aqueous reaction H2O + Sn(OH)(OSnOH) → Sn(OH)2 + Sn(OH)2, pure water as a continuum only, non-dissociated solutes at 1 mol/L / PBE0-D3(BJ)/SMD//B3LYP-D4 (remark: checked against only a few measurements) / Gibbs energy of reaction at 25 °C -6.0 kJ/mol